DFT results

According to HSE06-D3(BJ)//r2SCAN+rVV10, the reaction O-H* + AlMe3 → O-AlMe2* + CH4 (AlMe3 = trimethylaluminium) at a full inhibitor layer of (dimethylamino)trimethylsilane (bound by SiMe3(NMe2) + H* → SiC3H9* + C2H7N; 2.7 per nm²) on a-Al2O3 with an OH site density of 7.2 sites/nm² (1.11 nm² cell) (remark: not checked against measurements; one patch of a glass that a learned potential made; the slab has a lower form) has a transition-state energy relative to the separated reactants of -0.28 eV, a barrier height measured from the adsorbed state of 0.57 eV, an ETS(inhibited) − ETS(uninhibited), each at its best site of 1.16 eV, a ΔE_rxn (separated reactants → adsorbed products) of -2.41 eV and an overall reaction energy, separated reactants to separated products of -2.25 eV.
At the r2SCAN+rVV10 level, one He atom in amorphous-phase HfAl2O5 (at one cell's bottleneck, in a ring of 4 Al and 4 O atoms, centred 1.26 Å from the nearest atom of the undisturbed glass, closest contact He to Al 1.84 Å, at the transition state) (remark: a learned potential made the glass; bonds of the glass change) shows a QTAIM charge of He of -0.07 e, a largest shift in position of a host atom of 0.72 Å and a strain energy stored in the glass of 0.57 eV.